Simulation summary

compound & space group & case & theory & remark & result \\
\hline
intermetallic TaPt2 & Cmcm & r²SCAN geometry, cell setting with c < b < a & DFT-r2SCAN & - & average Fermi velocity 6.13 ×10⁵ m/s \\
polar orthorhombic (Pca21) HfO2 with La on 6.25% of the cation sites and Mo on 3.12% of the cation sites & - & stress-free, one quasi-random Hf29La2MoO64 cell & r²SCAN+rVV10 & - & unit-cell volume per cation site 33.86 Å³; mean polar shift of the anions from ideal fluorite positions 0.278 Å \\
calcium- and silicon-codoped wurtzite AlN, with 25% and 25% of cation sites occupied, respectively & - & stress-free, Al24Ca12Si12N48 SQS supercell, one configuration, monodomain & DFT-HSE06 & the same calculation in r2SCAN+rVV10 missed its lab check; functionals disagree widely & d33 6.0 pm/V; clamped-film piezoelectric coefficient d33,f along c 3.66 pm/V \\
intermetallic RuAl & Pm-3m & freestanding 0.78-nm-thick (111)-oriented thin film, thickness 9 atomic layers, two Al-terminated surfaces, plus an ordered top-side N adlayer, areal density 6.5 at./nm², T = 300 K, I ∥ [1-21] & DFT-r2SCAN & not checked against measurements; the adsorbed layer is unstable against desorbing as molecules & ballistic Landauer conductance per unit width at μ − E_F = -0.2 eV 5.58 G₀/nm; ballistic Landauer conductance per unit width at μ − E_F = -0.1 eV 4.87 G₀/nm; ballistic Landauer conductance per unit width at μ − E_F = +0.1 eV 4.03 G₀/nm; ballistic Landauer conductance per unit width at μ − E_F = +0.2 eV 4.21 G₀/nm \\
vertical heterostructure of one PtSe2 monolayer on one polar α-In2Se3-type Ga2S3 monolayer & - & 1×1 top layer, 1×1 polar bottom layer strained to fit, its intrinsic dipole pointing to PtSe2 above its fourfold side & r²SCAN+rVV10 & not checked against measurements & VB offset (positive when the PtSe2 edge lies above the polar layer's) 0.012 eV; energy of the highest PtSe2 valence state with respect to the vacuum underneath the polar layer -7.292 eV; CBM of PtSe2 relative to the CBM of the polar layer -0.456 eV; E_CBM(PtSe2) − E_vac(below the polar layer) -5.702 eV \\
ferroelectric Pca2_1 Hf0.5Zr0.5O2(001) film sandwiched between Mo(110) electrodes under short-circuit conditions & - & 8 cation planes thick, ordered alloy, bcc Mo strained to fit the film, abrupt single-domain model, polarization counted from cubic fluorite, with 1/2 O removed and 1/2 N added for each outermost cation at its top interface, polarized toward the top interface & RPBE on r²SCAN+rVV10 geometries & not checked against measurements; includes any change in the interface's reconstruction & energy change from the stoichiometric interface (relative to O2 and N2 at 0 K, uncorrected) 2.03 eV per O replaced \\
reactant complex of the gas-phase oxidative addition MoCp(CO)(NO) + SiH2Cl2 → Mo(SiH2Cl)CpCl(CO)(NO) & - & singlet state & r²SCAN-D4//ωB97X-D3(BJ) (ωB97X-V for some structures) & not checked against measurements & ΔH(298 K) relative to separated reactants -176.5 kJ mol⁻¹ \\
wz-Al0.75Sc0.25N with a cation-site B concentration of 8.33% & - & (0001) film, -2% biaxial strain, one Al32Sc12B4N48 SQS & DFT-r2SCAN & the same calculation in r2SCAN+rVV10 missed its lab check & kt2 (electromechanical coupling) 8.2 % \\
InGaZnO4 (R3m) with Se on 6.25% of the O sites (3.1×10²¹ cm⁻³) & - & crystal with Ga and Zn in separate layers, periodic array of neutral dopants, site beside 1 Ga and 3 Zn, at the undoped r2SCAN lattice, site symmetry 3m, no spin-orbit coupling & LAK on r²SCAN geometries & not checked against measurements; another form is close in energy, and other methods may prefer it; the valence band edge is ill-defined & change in energy with doping of the lowest level arising from valence band edge splitting -1.262 eV; share of the valence-band-edge spectral weight in the lowest split level 7 %; doping-induced shift of the second-lowest VBM-derived level -0.504 eV; spectral weight w of the second-lowest-lying state split from the VB edge 21 %; shift on doping of the third-lowest level into which the valence band edge splits 0.636 eV; spectral weight of the third-lowest level into which the valence band edge splits 46 % \\
alpha-Al2O3 & - & Rh interstitial, spin-polarized, total moment 0 μB at charge state -1 and 1 μB at charge state -2 & HISS & the same atoms are lower as another defect & configuration-coordinate difference ΔQ between the q = -1 and q = -2 equilibrium geometries 3.91 amu^½ Å; max. atomic displacement, -1/-2 0.31 Å \\
the L12 Al3Sc(111) / 4 atomic planes of hcp Ru(0001) / L12 Al3Sc(111) junction & - & listed from the bottom up, matched at 3:13:3 surface cells, strained by up to 1.8%, each crystal's close-packed rows turned from the last one's by 16° then 16°, the two leads aligned & LAK + Landauer transport & the same calculation in r2SCAN missed its lab check on sharp joins of pure metals; an idealized interface & area-specific resistance 2.00 fΩ m²; mean electron reflection probability 52.2 %; Landauer conductance divided by cross-sectional area 0.2610 ×10¹⁵ S/m² \\
surface reaction RuOF4(ads) + Si(CH3)3(ads) → RuOF3(ads) + SiF(CH3)3(ads) on Ru(0001) & - & - & rev-vdW-DF2 & this method puts whole depositions too far uphill & reaction energy relative to isolated adsorbed species, without coadsorbate interactions -0.67 eV \\
wurtzite ZnO & - & vacancy-N pair (v_Zn–N_O), charge 0, spin 1/2, about C1 symmetry, nucleus: O with 1 N at 1.37 Å and 2 Zn at 2.06 to 2.07 Å, part of the defect, 1.37 Å from the atom with the most spin & DFT-HSE06 & this charge is never the stable one & ¹⁷O A-tensor eigenvalue of smallest magnitude 5.19 MHz; intermediate-magnitude principal value of the ¹⁷O hyperfine tensor 8.41 MHz; oxygen-17 hyperfine interaction tensor eigenvalue farthest from zero -114 MHz; core contribution to the ¹⁷O Fermi contact term 32.5 MHz \\
O vacancy holding one H in amorphous In-Ga oxide (In:Ga = 3:1) & - & mean across sites & DD-PBE0 & a learned potential made the glass; not checked against measurements; leaves out levels buried in the valence band, so may be too shallow; some of its traps are shallow in r2SCAN, and may ionise in a larger cell & occupied defect Kohn–Sham eigenvalue relative to the CBM, charge -1 -1.21 eV \\
reaction Ir(EtCp)(cod)* + O* → Ir(cod)* + cyclo[C(CH2CH3)(O)CHCHCHCH]* on Ir(111) precovered with 5.0 O per nm² & - & 1.61 nm² cell, cod: 1,5-cyclooctadiene & r²SCAN+rVV10//rev-vdW-DF2 & the same calculation in rev-vdW-DF2 missed its lab check on clean surfaces' barriers; only an estimate, as no saddle converged; the clean surface's cell may differ in width; DFT didn't follow the whole path; the clean surface's value is doubtful & difference in gas-referenced transition-state energy between the covered and clean surfaces (covered − clean) 1.58 eV \\
aqueous reaction H2SO4 + Ga(OH)2(OGa(OH)2(H2O))(H2O) → S(O)2(OH)(OGa(OH)2(H2O)) + Ga(OH)3(H2O) & - & 1 M undissociated species in pure water, implicit solvent only & r²SCAN-D4/SMD//B3LYP-D4 & checked against only a few measurements & Δ_rG(25 °C) -10.9 kJ mol⁻¹ \\